With HSE, we obtain for cubic lead titanate a calculated energy band gap of 2.70 eV.

With GGA-PBEsol, we obtain for an ultrathin sheet of SSe2TeZr2 (+1% equibiaxial in-plane strain) (remark: doubtful) an average DOS within approximately ±0.2 eV of the Fermi level of 0.111 states/eV per atom.